{"compound": "CdTiNSb", "space_group": "No. 156", "method": "HSEsol", "calculated band gap [eV]": 1.1}
{"compound": "InGaY₂N₄", "space_group": "No. 111", "system": "+0.75% (100) biaxial strain", "method": "AM05", "calculated band gap [eV]": 0.4}